crystal & space group & functional & remark & result & measured \\
\hline
greenockite (cadmium monosulfide) & - & r2SCAN+rVV10 & - & crystal density 4.79 g cm⁻³; decomposition energy (negative if stable) -395 meV atom⁻¹; cohesion energy 2.99 eV atom⁻¹ & density 4.82 g/cm³ (hexagonal, 298 K), cohesive energy 2.84 eV per atom (heats of formation) \\
trigonal MgCl2(0001) grown on orthorhombic ThS2(001) & - & r2SCAN+rVV10 with HSE06 band edges & - & valence band offset of MgCl2 with respect to ThS2 -3.89 eV; conduction band offset of MgCl2 with respect to ThS2 1.46 eV & - \\
a-SiO2–4H-SiC interface & - & r2SCAN with hybrid band edges & a learned potential made the glass; this method failed a lab check: barrier for electrons & conduction band offset of SiO2 with respect to 4H-SiC 3.17 eV & the interface of SiO2 with SiC (4H): conduction band offset 2.7 eV (SiO2's edge is the higher, (0001) face, internal photoemission) \\
cubic CeO2(111) covered by face-centered cubic Pt(111), coincidence cell 3 & - & r2SCAN+rVV10 & - & shortest distance across the interface 2.04 Å; interface dipole Δ 1.20 eV & - \\
Ti3P-type SiTa3 & - & r²SCAN & - & heat of formation -0.48 eV atom⁻¹ & formation enthalpy -154 kJ/mol, or -0.399 eV/atom (298 K) \\
rutile-type RuO2(100)/monoclinic HgCdO2(11-1) interface & - & r2SCAN+rVV10 with HSE06 band edges & this method failed a lab check: a barrier's change between two metals on one substrate & electron barrier height 0.400 eV; hole barrier height 1.45 eV & - \\
P42/mnm IrO2(110) on Pmmn CuTe(001) & - & r2SCAN+rVV10 & - & work of interfacial separation 0.593 J m⁻²; shortest distance across the interface 2.22 Å; contact potential difference 1.35 eV & - \\
Ga2GeP4Zn & P-42m & G0W0 from r2SCAN (with r2SCAN's spin-orbit coupling added) & - & calculated lowest direct G₀W₀ quasiparticle gap including SOC 1.54 eV; calculated ΔEg (direct minus fundamental, SOC-corrected G0W0) 0.35 eV & - \\